{"formula": "cubic Co8In3Mn4Zn", "sg": "Pm-3m", "xc": "PBEsol", "mixing energy relative to MnCo2Zn and MnCo2In in the Fm-3m structure [meV/atom]": 6.675, "Voigt–Reuss–Hill shear modulus [GPa]": 76.74, "E_Hill [GPa]": 202.5, "maximum phonon frequency at Γ (simulation cell) [cm-1]": 281.5, "Poisson's ratio (Hill)": 0.320, "polycrystalline longitudinal sound velocity [km/s]": 5.583}